{"compound": "paraelectric lithium niobate", "space_group": "#167", "method": "DFT-r2SCAN", "remark": "doubtful", "conduction-band effective mass [m₀]": 0.62}
{"compound": "ordered Si0.5Ge0.5", "space_group": "#44", "system": "+0.5% biaxial strain parallel to (010)", "method": "DFT-PBEsol", "conduction-band effective mass [m₀]": 0.25}